Crystal & Symmetry & Case & Method & Remark & Result \\
\hline
Sn$_3$Se$_4$ & R$\bar{3}$m & - & r²SCAN+rVV10 & - & electronic DOS in a window of about ±0.4 eV centered on the Fermi energy 0.415 states/eV per atom \\
Ti10CuSb5 & C2 & neutral Cu-on-Ti antisite (6-fold site), 32-atom cell & HSE06 & - & electronic DOS in a window of about ±0.4 eV centered on the Fermi energy 0.535 states/eV per atom \\
Ti$_3$AuC & Pm$\bar{3}$m & - & HSE06 & - & electronic DOS in a window of about ±0.4 eV centered on the Fermi energy 0.311 states/eV per atom \\
HfZr2NbN4 & P2/m & C substituting for N (next to 2 Hf, 1 Nb and 3 Zr), 1 in 16 & HSE06 & - & electronic DOS in a window of about ±0.4 eV centered on the Fermi energy 0.300 states/eV per atom \\
Mo$_2$IrRh & Pmm2 & - & HISS & - & electronic DOS in a window of about ±0.4 eV centered on the Fermi energy 0.601 states/eV per atom \\
TiNbCN & C2/m & - & r²SCAN+rVV10 & - & electronic DOS in a window of about ±0.4 eV centered on the Fermi energy 0.369 states/eV per atom \\
MoPt$_2$Ag & P4/mmm & neutral Pt-on-Mo antisite defect, supercell size: 32 atoms & HSE06 & - & electronic DOS in a window of about ±0.4 eV centered on the Fermi energy 0.436 states/eV per atom \\
W3VS7Te & P3m1 & Ga substituting for W (site 1 of 3), 1 in 12 & HSE06+D3(BJ) & - & electronic DOS in a window of about ±0.4 eV centered on the Fermi energy 0.122 states/eV per atom; spin polarization near the Fermi level -7.05 %; total magnetic moment per cell 4.437 Bohr magnetons; highest spin magnetic moment among all atomic sites 1.256 Bohr magnetons \\
TiRu4Al3 & I4/mmm & neutral Ti vacancy, 32-atom cell & PBEsol & - & electronic DOS in a window of about ±0.4 eV centered on the Fermi energy 0.843 states/eV per atom \\
Y2ScAs2 & P4/mbm & P substituting for As, 1 in 12 & PBEsol & - & electronic DOS in a window of about ±0.4 eV centered on the Fermi energy 0.741 states/eV per atom \\
Hf3Ni2Si4 & C2/m & As substituting for Si (3-fold site), 1 in 12 & r²SCAN+rVV10 & - & electronic DOS in a window of about ±0.4 eV centered on the Fermi energy 0.359 states/eV per atom \\
SrAu$_3$Zn$_2$ & P6/mmm & - & PBEsol & - & electronic DOS in a window of about ±0.4 eV centered on the Fermi energy 0.400 states/eV per atom \\
La2TaIr3Si4 & P-4m2 & - & r²SCAN+SOC & - & electronic DOS in a window of about ±0.4 eV centered on the Fermi energy 0.530 states/eV per atom \\
Ga2NAs & Pmc21 & neutral Ga vacancy (site 2 of 2), 32-atom cell & HSE06 & - & electronic DOS in a window of about ±0.4 eV centered on the Fermi energy 0.151 states/eV per atom \\
Sc$_8$Si$_3$Te$_4$Se & R$\bar{3}$m & Mo substitutional on Sc (next to 3 Si and 3 Te), 1 of 16 replaced & PBEsol & - & electronic DOS in a window of about ±0.4 eV centered on the Fermi energy 0.415 states/eV per atom \\
Zr$_3$AlC$_2$ MAX phase & - & Au substitutional on Zr (6-fold site), 1 of 24 replaced & HSE06 & - & electronic DOS in a window of about ±0.4 eV centered on the Fermi energy 0.270 states/eV per atom \\
Ca$_5$Sn$_2$Sb & Fmmm & In substitutional on Sn, 1 of 8 replaced & r2SCAN & - & electronic DOS in a window of about ±0.4 eV centered on the Fermi energy 0.356 states/eV per atom \\
MgScPd$_6$ & P4/mmm & neutral Mg-on-Pd antisite defect (next to 8 Pd and 4 Sc), supercell size: 32 atoms & HSE06 & - & electronic DOS in a window of about ±0.4 eV centered on the Fermi energy 0.459 states/eV per atom \\
ordered Ni$_7$Ga$_{0.5}$Al$_{0.5}$ & P4/mmm & neutral Ni vacancy defect (site 5 of 5), supercell size: 32 atoms & r2SCAN & - & electronic DOS in a window of about ±0.4 eV centered on the Fermi energy 0.955 states/eV per atom; spin polarization near the Fermi level -63.63 %; total magnetic moment per cell 15.9 Bohr magnetons; highest spin magnetic moment among all atomic sites 0.899 Bohr magnetons \\
IrRh$_4$Al$_5$ & P4/mmm & neutral Al-on-Ir antisite defect, supercell size: 40 atoms & HSE12s & - & electronic DOS in a window of about ±0.4 eV centered on the Fermi energy 0.233 states/eV per atom \\
Ti3Cr2C2N3 & R-3m & - & OFR2 & - & electronic DOS in a window of about ±0.4 eV centered on the Fermi energy 0.391 states/eV per atom; spin polarization near the Fermi level 23.91 %; highest spin magnetic moment among all atomic sites 2.383 Bohr magnetons \\
Pt$_3$B & P222$_1$ & - & optB88-vdW & - & electronic DOS in a window of about ±0.4 eV centered on the Fermi energy 0.469 states/eV per atom \\
Fe$_{11}$Si$_5$ & Pm$\bar{3}$m & Sn substitutional on Fe (next to 8 Fe), 9.09% Sn doping & MS2 & - & electronic DOS in a window of about ±0.4 eV centered on the Fermi energy 0.313 states/eV per atom; spin polarization near the Fermi level 71.34 %; total magnetic moment per cell 8.021 Bohr magnetons; highest spin magnetic moment among all atomic sites 2.807 Bohr magnetons \\
L10 CoPt & P4/mmm & Sc substituting for Co, 1 in 16 & HISS & doubtful: the cells may be in different spin or electronic states, so their differences needn't come from the stated change & electronic DOS in a window of about ±0.4 eV centered on the Fermi energy 0.297 states/eV per atom; spin polarization near the Fermi level -29.98 %; total magnetic moment per cell 37.5 Bohr magnetons \\
WP$_2$ & Cmc2$_1$ & Zr substitutional on W, 1 of 12 replaced & PBEsol & - & electronic DOS in a window of about ±0.4 eV centered on the Fermi energy 0.208 states/eV per atom \\
MgTaRh$_2$ & I4/mmm & neutral Rh vacancy defect, supercell size: 32 atoms & PBEsol & - & electronic DOS in a window of about ±0.4 eV centered on the Fermi energy 0.436 states/eV per atom \\
ScNi$_4$Cu & F$\bar{4}$3m & neutral Cu-on-Sc antisite defect, supercell size: 24 atoms & PBEsol & - & electronic DOS in a window of about ±0.4 eV centered on the Fermi energy 0.975 states/eV per atom \\
ordered Hf$_{0.5}$Zr$_{0.5}$Si$_2$ & P$\bar{1}$ & - & r2SCAN & - & electronic DOS in a window of about ±0.4 eV centered on the Fermi energy 0.268 states/eV per atom; Hill shear modulus 99.26 GPa; Young's modulus (Voigt–Reuss–Hill average) 238.1 GPa; energy of mixing ΔE$_{mix}$ (reference states: HfSi$_2$ and ZrSi$_2$, both in space group Cmcm) 0.240 meV/atom; VRH Poisson's ratio 0.199; polycrystalline longitudinal elastic wave velocity v$_l$ 6.416 km s⁻¹ \\
V$_{12}$AlSn$_3$ & Fm$\bar{3}$ & - & optB88-vdW & - & electronic DOS in a window of about ±0.4 eV centered on the Fermi energy 1.322 states/eV per atom \\
Ta$_2$WS$_5$Se & Cm & Te substitutional on S (site 3 of 3), 1 of 20 replaced & optB88-vdW & - & electronic DOS in a window of about ±0.4 eV centered on the Fermi energy 0.536 states/eV per atom \\
Pd$_2$AuAgSn$_4$ & P$\bar{3}$m1 & neutral C interstitial, supercell size: 32 atoms & r²SCAN+SOC & - & electronic DOS in a window of about ±0.4 eV centered on the Fermi energy 0.366 states/eV per atom \\
LaPd$_8$Cu$_4$ & C2/m & Au substitutional on Pd (12-fold site), 1 of 16 replaced & PBEsol & - & electronic DOS in a window of about ±0.4 eV centered on the Fermi energy 0.684 states/eV per atom \\